Calculations on Mg2SSe [R-3m, No. 166] with r2SCAN meta-GGA (remark: without LO-TO splitting) yield a top zone-centre optical mode of 351 cm⁻¹.
With r²SCAN+D4+SOC, we obtain for In3AlSb4 [P-4m2] a ΔEf of -0.22 eV/atom.
Calculations on cesium bisulfide (CsHS) [R3m, No. 160] with PET-OMAD-S (machine-learned potential) yield an atomic volume of 29.7 Å³ per atom.
With DFT (PBEsol), we obtain for InGa2N2As [P3m1, No. 156] (external pressure of 10 GPa) a density of electronic states g(E) within roughly 0.2 eV on either side of the Fermi level of 0.094 states/eV per atom.
Calculations on Pt4AgTiCu4 [Pmmm] (-1.5% biaxial strain in the (100) plane) with DFT (PBEsol) yield an atomic volume of 13.6 Å³ per atom.
Calculations on Y2LuAlO6 [R-3, No. 148] with r2SCAN meta-GGA yield a CBM effective mass of 0.58 m_e.
Calculations on Ge2SeTe [I-42d] with r2SCAN meta-GGA (remark: without LO-TO splitting) yield a top zone-centre optical mode of 170 cm⁻¹.
With r2SCAN meta-GGA, we obtain for CdGa4P4S [R3m, No. 160] a lowest ω_opt(Γ) (< 0 if imaginary) of 44.00 cm⁻¹, a directionally averaged lattice thermal conductivity κL at 300 K of 23.12 W m-1 K-1, a phonon thermal conductivity perpendicular to the c-axis at 300 K of 29.66 W m-1 K-1 and an isotropic average of the lattice thermal conductivity tensor at 300 K in the absence of isotopic disorder of 24.68 W m-1 K-1.
Calculations on YWN3 [R3c] with r2SCAN meta-GGA yield an εs of 64.7.
Calculations on LaFeSi3 [Fmm2, No. 42] with DFT (PBEsol) yield an ω_max(Γ) of the simulation cell of 395.5 cm⁻¹.
In the lab, unstrained ZnSiP2 (I-42d) shows an electronic permittivity of 9.68 (along c, 300 K, infrared reflectivity) and a refractive index of 3.06 (at 900 nm, in the basal plane, 300 K). Calculations on chalcopyrite-type zinc silicon diphosphide (uniaxially strained by -2% along [110]) with r2SCAN meta-GGA yield a lowest ω_opt(Γ) (< 0 if imaginary) of 108.4 cm⁻¹, an average electronic part of the relative permittivity of 9.518 and a directionally averaged long-wavelength refractive index of 3.085.
Calculations on VSiGe [P3212, No. 153] with MACE-MPA-0 (machine-learned potential) yield an ω_max(Γ) of the simulation cell of 339.5 cm⁻¹ and a VGe2–VSi2 mixing energy (P6222 endmembers as reference) of 27.52 meV/atom.